Calculated properties

We ran WC on a 2D sheet of vanadium(IV) sulfide and found that its net magnetization is 0.25 μ_B/atom.
We ran LDA on vanadium(III) oxyfluoride (R-3m, No. 166) and found that its net magnetization is 0.67 μ_B/atom.
When Ni2PtMn (Pmmm, No. 47) is calculated with WC (remark: not the ground state), the net magnetization is 0.95 μ_B/atom.
When TaVO4 (Cmmm, No. 65) (+1% biaxial strain in the (100) plane, other dimensions held) is calculated with GGA-PBE, the net magnetization is 0.33 μ_B/atom.
When Co3Pt2Fe4Mn (Pm, No. 6) is calculated with GGA-PBEsol, the net magnetization is 2.09 μ_B/atom.
We ran GGA-PBE on TiCo (P-3m1, No. 164) and found that its net magnetization is 0.70 μ_B/atom.
When a 2D sheet of CrCoS2I2 is calculated with HSE06, the net magnetization is 0.50 μ_B/atom.
We ran HSE06 on PbRuO3 (Pm-3m) (on the lattice of BaRuO3) and found that its net magnetization is 0.40 μ_B/atom.